First-principles data

| crystal | space group | system | method | remark | result |
|---|---|---|---|---|---|
| ScInSe2 | P63/mmc | on the lattice of ScInS2 | DFT-r2SCAN | - | density of electronic states g(E) within roughly 0.2 eV on either side of the Fermi level 0.123 states/eV per atom |
| CsCl-type RuTi | - | uniaxial strain ∥ [111]: -3% | SevenNet-l3i5 (machine-learned potential) | - | lowest zone-center optical phonon frequency (negative if imaginary) 139.6 1/cm |
| hcp cadmium | No. 194 | - | AM05+SOC | doubtful: the k-mesh, or the interpolation on it, may be too coarse | density of electronic states g(E) within roughly 0.2 eV on either side of the Fermi level 0.223 states/eV per atom; mean magnitude of the group velocity on the Fermi surface 14.30 10⁵ m/s |
| Sn₂Ti | No. 70 | - | optPBE-vdW | - | density of electronic states g(E) within roughly 0.2 eV on either side of the Fermi level 0.484 states/eV per atom |